Simulation summary

[DFT (PBE)] In1 W3 (Fm-3m, No. 225) (remark: doubtful: the cell and its end members may not have kept one structure): mixing enthalpy (reference states: W and In, both in space group Im-3m) = 607.4 meV per atom